Compound & Space group & System & Functional & Result \\
\hline
Sb$_2$Ti$_6$Zn & P$\bar{6}$2m & - & rMS-RPBEl & density of states within about 0.2 eV of the Fermi energy 0.713 states/eV per atom \\
Pd$_2$Ti & Immm & - & GGA-PBEsol & density of states within about 0.2 eV of the Fermi energy 0.578 states/eV per atom; ⟨v$_F$⟩ 3.750 10⁵ m/s; G$_{VRH}$ 50.25 GPa; E$_{VRH}$ 138.2 GPa; Poisson's ratio (Voigt–Reuss–Hill average) 0.375; aggregate compressional wave velocity V$_P$ 5.079 km/s \\
SrCaLa2Au & P4/mmm & - & HSE & density of states within about 0.2 eV of the Fermi energy 1.260 states/eV per atom \\
Nb2TiMo3 & Cmm2 & - & HSE & density of states within about 0.2 eV of the Fermi energy 0.795 states/eV per atom \\
Ge$_2$MoTi$_2$ & C2/m & - & HSEsol & density of states within about 0.2 eV of the Fermi energy 0.435 states/eV per atom \\
Al$_3$La & Pmmn & - & GGA-PBEsol & density of states within about 0.2 eV of the Fermi energy 0.366 states/eV per atom; structural energy difference relative to the P63/mmc form 50.17 meV per atom \\
AgAu$_2$CaZn$_2$ & P$\bar{3}$m1 & -3% biaxial strain in the (0001) plane & DFT-LDA & density of states within about 0.2 eV of the Fermi energy 0.362 states/eV per atom; E(ε) − E(0) 18.73 meV per atom; direction-averaged in-plane stress σ$_{ip}$ (positive for tension) -5.748 GPa \\
InTi$_2$ & Cmcm & -2.25% biaxial strain in the (001) plane & GGA-PBEsol & density of states within about 0.2 eV of the Fermi energy 0.970 states/eV per atom; E(ε) − E(0) 15.24 meV per atom; direction-averaged in-plane stress σ$_{ip}$ (positive for tension) -6.434 GPa \\
GaGe & Cm & - & HISS & density of states within about 0.2 eV of the Fermi energy 0.183 states/eV per atom; ⟨v$_F$⟩ 11.64 10⁵ m/s \\
TiGaSi & Cmcm & - & GGA-PBEsol & density of states within about 0.2 eV of the Fermi energy 0.514 states/eV per atom; G$_{VRH}$ 91.40 GPa; E$_{VRH}$ 221.7 GPa; Poisson's ratio (Voigt–Reuss–Hill average) 0.213; aggregate compressional wave velocity V$_P$ 6.754 km/s; transverse wave speed c$_T$ in a polycrystalline solid 4.079 km/s \\
FeNbTi$_2$V$_2$ & C2/m & -4.5% biaxial strain in the (100) plane & optB86b-vdW & density of states within about 0.2 eV of the Fermi energy 0.919 states/eV per atom \\
CGe$_2$Pb$_2$Sn & I$\bar{4}$m2 & - & r2SCAN+rVV10 & density of states within about 0.2 eV of the Fermi energy 0.229 states/eV per atom \\